Calculated properties

B interstitial at the (1/2)⟨110⟩ dislocation of 60° character in Ir (iridium) (space group Fm-3m) (b = 1/2⟨110⟩, ξ ∥ ⟨110⟩, (111) glide plane, defect repeated periodically every 8.1 Å along the line) was studied in DFT (PBEsol), where its distance of its best site from the core's centre equals 5.4 Å.